compound & symmetry & system & functional & remark & top zone-centre optical mode [1/cm] \\
\hline
ordered HgTeSe$_{1.5}$S$_{0.5}$ & Cm & -0.75% biaxial strain in the (001) plane & HSE06+D3(BJ) & without LO-TO splitting & 317 \\
Na$_{2}$TlNbO$_{4}$ & I$\bar{4}$2m & - & r²SCAN+D3(BJ) & without LO-TO splitting & 809 \\
Ba$_{2}$SrNAs & P4/mmm & - & LDA & without LO-TO splitting & 202 \\
InBPSb & Pmm2 & - & PET-OMAD-S (machine-learned potential) & without LO-TO splitting & 762 \\
PbHgZn$_{2}$S$_{4}$ & R3m & on the lattice of CdHgZn2S4 & PBEsol & without LO-TO splitting & 365 \\
AsSeCl & P3m1 & at 4 GPa & r²SCAN+D3(BJ) & without LO-TO splitting & 294 \\
Hf$_{3}$TaO & Pm$\bar{3}$m & - & PET-OMat-S (machine-learned potential) & without LO-TO splitting & 459 \\
Cu2HgSnS4 & I-42m & -0.8% uniaxial strain along [100] & MACE-MPA-0 (machine-learned potential) & without LO-TO splitting & 316 \\
ordered Mg$_{0.25}$Cd$_{0.75}$Se$_{0.25}$Te$_{0.75}$ & P3m1 & -1.5% uniaxial strain along [11-20] & r²SCAN & without LO-TO splitting & 266 \\
Y$_{3}$LuB$_{4}$ & Cm & +0.8% biaxial strain in the (001) plane & r²SCAN & without LO-TO splitting & 909 \\
W$_{2}$ZnS$_{4}$ & Fd$\bar{3}$m & - & PET-MAD-S 1.6 (machine-learned potential) & without LO-TO splitting & 463 \\
Cs2K2ZnSb2 & R-3m & - & PBEsol & without LO-TO splitting & 277 \\
LaAu2Sn2 & I4/mmm & on the lattice of LaAu2Ge2 & r²SCAN & without LO-TO splitting & 274 \\
Co2NiSi3P6 & C2 & -2.4% biaxial strain in the (010) plane & r²SCAN & without LO-TO splitting & 532 \\
SnSi3 & Imm2 & -0.8% uniaxial strain along [001] & PBEsol & without LO-TO splitting & 463 \\
CdGa$_{2}$PbAs$_{4}$ & I$\bar{4}$2m & - & MACE-MPA-0 (machine-learned potential) & without LO-TO splitting & 218 \\
Au$_{3}$GaBi$_{2}$ & I4/mmm & - & r²SCAN & without LO-TO splitting & 191 \\
CsAgBr$_{2}$ & R$\bar{3}$m & - & PET-OMat-S (machine-learned potential) & without LO-TO splitting & 109 \\
Cr$_{2}$Pt & Fd$\bar{3}$m & - & AM05 & without LO-TO splitting & 295 \\
ordered Cd$_{0.5}$Zn$_{1.5}$SiO$_{4}$ & R$\bar{3}$m & - & PET-OMAD-S (machine-learned potential) & without LO-TO splitting & 808 \\
chalcopyrite AgGaTe$_{2}$ & - & -2.25% uniaxial strain along [110] & r²SCAN & without LO-TO splitting & 203 \\
CaCoMnGe$_{2}$ & I$\bar{4}$m2 & - & r²SCAN & doubtful; without LO-TO splitting & 261 \\
HfIn$_{2}$Tl & I$\bar{4}$m2 & - & HISS & without LO-TO splitting & 158 \\
Lu$_{2}$NS & P6$_{3}$/mmc & - & PBEsol & without LO-TO splitting & 434 \\